monoclinic WAs₂ (No. 12) | r²SCAN+SOC | calculated band gap: 0.00 eV
tetragonal SrPbWMoO₈ (No. 82), on the lattice of BaSrWMoO8 | HSE06 | calculated band gap: 4.74 eV